When pseudomorphic V on Re(0001) is calculated with RPBE (remark: the same calculation in r2SCAN+rVV10 missed its lab check on wetting), the wetting energy per atom for monolayer 1 (relative to unstrained bulk metal, negative if wetting is favorable) is 0.06 eV, the formation energy per atom of monolayer 2 relative to the unstrained bulk metal is -0.05 eV, the formation energy per atom of monolayer 3 relative to the unstrained bulk metal is 0.09 eV, the areal energy cost of depositing the first monolayer from the bulk metal (negative if favorable) is 0.15 J/m², the first-layer binding energy per atom with respect to isolated gas-phase atoms (positive if bound) is 4.77 eV and the E_buried − E_overlayer per film atom, for the first monolayer under the top substrate layer is -0.13 eV.
When the CH₃CCCCH₂_ads → CH₂CCCCH₂_ads + H_ads step on the Ru/Si-terminated surface of CsCl-type RuSi(110) is calculated with RPBE//rev-vdW-DF2, the forward activation barrier from the adsorbed reactant is 0.94 eV.
We ran r²SCAN molecular dynamics on one impact of a neutral 4 eV Xe atom on bare (111) face of Pt (incident angle 45° (0° = normal), undeflected path 1.53 Å from one Pt and 1.54 Å from a second, both in the topmost layer, sample at 0 K) (remark: one trajectory, not a mean) and found that its maximum Xe penetration depth (measured from the highest target atom, negative above it) is -2.04 Å, its closest approach d_min of the incident particle to any Pt atom is 2.32 Å and its maximum recoil energy of any Pt target atom is 0.58 eV.
When an isolated pair of neutral P and Nb atoms (lowest electronic state found, classical scattering by the repulsive part of the potential, P striking Nb at rest, by laboratory energy) is calculated with scalar-relativistic r²SCAN (remark: not checked against measurements), the S_n(E = 133 eV) is 192 eV Å², the S_n(E = 400 eV) is 348 eV Å², the S_n(E = 1333 eV) is 565 eV Å² and the S_n(E = 4000 eV) is 812 eV Å².
We ran HSE06+D3(BJ)//r²SCAN+rVV10 on one Ru atom adsorbed on Si(111) with each topmost Si atom capped by a single F (remark: the same calculation in r2SCAN+rVV10 missed its lab check on metal adatoms; it lies within the top layers, so is no ordinary adatom; may depend on the cell and k-mesh; an idealized termination) and found that its E_ad, free-atom reference (negative for exothermic adsorption) is -3.803 eV.
We ran ωB97M-V//ωB97X-D3(BJ) on the removal of one fluorine atom from an isolated C₂F₅CN molecule to leave CF₂CF₂CN (parent molecule: pentafluoropropionitrile) (remark: not checked against measurements) and found that its bond dissociation energy D_0 is 5.35 eV.
When wurtzite GaN containing 25 at.% lutetium relative to total cations (stress-free, one Ga₃₆Lu₁₂N₄₈ SQS, homogeneous ferroelectric reversal along the path through the layered-hexagonal nonpolar reference) is calculated with r²SCAN+rVV10 (remark: this method missed its lab check; real films switch at far lower fields), the forward intrinsic coercive field (maximum-slope estimate from the switching path) is 27.6 MV/cm and the intrinsic coercive field for backward switching, from the steepest slope of the energy path is 26.4 MV/cm.
When the reaction N-H* + MoCl5 → N-MoCl4* + HCl (first ligand exchange) on β-Si3N4(0001) with 6.0 NH2 and 6.0 NH per nm² (1.50 nm² cell) is calculated with transition-state theory on r²SCAN+rVV10 (remark: this method missed its lab check on barriers; a lower path may exist), the base-10 logarithm of the rate constant (s⁻¹) at 100 °C, with the adsorbed state as the initial state is 6.8, the base-10 logarithm of the rate constant (s⁻¹) at 200 °C, with the adsorbed state as the initial state is 7.8, the base-10 logarithm of the rate constant (s⁻¹) at 300 °C, with the adsorbed state as the initial state is 8.5 and the base-10 logarithm of the rate constant (s⁻¹) at 400 °C, with the adsorbed state as the initial state is 9.0.